Simulation summary

When monoclinic Na2CoRuO4 in C2/m ((100) biaxial strain, ε = +2.4%) is calculated with PBE, the volume is 11.2 Å^3/atom.

We ran PBE on monoclinic Pt3NiGe2Si2 in Pm ((100) biaxial strain, ε = +1%) and found that its volume is 15.7 Å^3/atom.

When trigonal TiNbAlC in P-3m1 (17% unlike-species pairs, P-3m1 ordering) is calculated with PBEsol, the volume is 13.9 Å^3/atom.

We ran PET-OMat-S (machine-learned potential) on orthorhombic MnFeCo3Pd3 in Pmmm and found that its volume is 13.1 Å^3/atom.